Simulation summary

At the r2SCAN on HSE06 geometries level, substitutional O adjacent to substitutional Mg in cubic diamond (C) (charge +1, spin 3/2, about Cs symmetry, nucleus: Mg with 1 O at 1.72 Å and 10 C at 1.87 to 2.58 Å, part of the defect, 2.35 Å from the atom with the most spin) (remark: the ground state is unsure; the isotropic part lacks core polarization) shows an isotropic ²⁵Mg hyperfine coupling a of 4.75 MHz and an axial ²⁵Mg hyperfine coupling b (A∥ = a + 2b) of 1.46 MHz. At the r2SCAN on HSE06 geometries level, an O vacancy adjacent to a substitutional Sc impurity at the Mg site in rock-salt MgO (charge 0, spin 1/2, about C2v symmetry, nucleus: Mg with 5 O at 2.07 to 2.14 Å, 2.93 Å from the atom with the most spin, mean of 2 alike) (remark: the isotropic part lacks core polarization) shows an isotropic ²⁵Mg hyperfine coupling a of -24.6 MHz and an axial ²⁵Mg hyperfine coupling b (A∥ = a + 2b) of -1.76 MHz.